Computed values

Formula; Space group; Case; Method; Remark; Result
amorphous In-Ga-Zn oxide (In:Ga:Zn = 2:3:1); -; "Ga atom (with a share of the trapped electrons; neighbours O at 1.83, 1.87 and 1.90 Å; nearest metal Ga at 2.59 Å; 1.48 Å from the defect) at an O vacancy (charge 0; the missing O was bonded to 1 In and 2 Ga; nearest metals Ga at 1.5 Å, Ga at 1.5 Å, In at 2.3 Å, Ga at 2.7 Å and Ga at 3.5 Å)"; DFT (r2SCAN); "not checked against measurements; a learned potential made the glass; with the core hole its sign may differ"; "initial-state Ga 1s binding-energy shift (relative to its element's mean in the defect-free film) 0.08 eV; initial-state Ga 1s binding-energy shift (relative to the same atom without the defect) 0.10 eV"
La3Ga4Cl; I4/mcm; geometry optimized at the r²SCAN level; r²SCAN + spin-orbit coupling; -; "product ρλ of resistivity and mean free path (constant mean free path, along a) 39.7 ×10⁻¹⁶ Ω m²; product ρλ of resistivity and mean free path (constant mean free path, along c) 28.3 ×10⁻¹⁶ Ω m²; product ρλ of resistivity and mean free path (constant mean free path, from the conductivity's mean over directions) 35.0 ×10⁻¹⁶ Ω m²"